First-principles data

Compound, Space group, Theory, Remark, Result, expt.
SrTiO, #13, r2SCAN, -, magnetization M 0.0 μ_B/atom, -
NiCu, #187, r2SCAN, the magnetic order is undecided, magnetization M 0.0 μ_B/atom, -
In2SiS5, #12, r2SCAN+rVV10, -, mass density 3.68 g/cc; energy above the lowest-energy combination of other phases 11 meV per atom; crystal binding energy relative to isolated atoms 3.94 eV per atom, -
In2WO5(O2), P21/c, r2SCAN+rVV10, -, mass density 7.46 g/cc; energy above the lowest-energy combination of other phases 86 meV per atom; crystal binding energy relative to isolated atoms 5.18 eV per atom, -
PdAs2S4, #166, r2SCAN+rVV10, -, volume per atom 23 Å3/atom, -
CoSbF6, #147, r2SCAN+U+rVV10, -, ΔE_f -2.4 eV per atom, -
LaTiO3, #127, r2SCAN+U, -, magnetization M 0.0 μ_B/atom, "LaTiO3 (phase not stated): saturation moment per atom 0.0014 μB (polycrystal, 4.2 K, weak ferromagnet, approximate value)"
AlTiS3, #141, r2SCAN+U+rVV10, -, mass density 2.91 g/cc; energy above the lowest-energy combination of other phases 5 meV per atom, -
ZrNbMoS5, #1, r2SCAN+rVV10, -, ΔE_f -1.4 eV per atom, -
AuAlWO6, #11, r2SCAN, -, mass density 7.28 g/cc; energy above the lowest-energy combination of other phases 63 meV per atom; crystal binding energy relative to isolated atoms 5.48 eV per atom, -
MnTiO4, #109, SCAN, -, volume per atom 10 Å3/atom, -
Mn3Ni2Be20Al5, #44, r2SCAN, -, mass density 3.59 g/cc; energy above the lowest-energy combination of other phases -18 meV per atom; crystal binding energy relative to isolated atoms 4.02 eV per atom; Fermi-level density of states 0.27 per eV per atom, -